Calculated properties

With MACE-MPA-0 (machine-learned potential), we obtain for MgCuZn4O6 (P3m1, no. 156) a single-crystal elastic constant C44 of 28.88 GPa, a VRH Poisson's ratio of 0.376, a polycrystalline longitudinal sound velocity of 5.886 km s⁻¹, a transverse wave speed c_T in a polycrystalline solid of 2.628 km s⁻¹ and an elastic Debye temperature θ_D of 382.7 K.
Calculations on ZrTi3O8 (Cm, no. 8) (at 20 gigapascals) with PBE yield a volume of 10.5 Å3/atom.
With PET-MAD-S 1.6 (machine-learned potential), we obtain for Na4LiBr5 (I4/mmm, no. 139) (-0.5% uniaxial strain parallel to [001]) a volume of 25.2 Å3/atom.
Calculations on HfZr2SnS8 (C2/m, no. 12) with PET-OMAD-S (machine-learned potential) yield a volume of 22.7 Å3/atom.